With HISS, we obtain for C on Si's site with added H near the interface of nitrided SiO2 on the polar faces of 4H-SiC (interface 1 of nitrided SiO2 on Si-face 4H-SiC (0001), 5.8 Å into the 4H-SiC) (remark: one site in one model; shallow levels aren't counted) a stable charge with the Fermi level at the VBM of 4H-SiC of 1 e and a stable charge with the Fermi level at the CBM of 4H-SiC of -1 e.